Simulation summary

| crystal | space group | theory | volume [Å3/atom] |
|---|---|---|---|
| rhombohedral Pd4Ga3Ge | R3 | r²SCAN | 14.9 |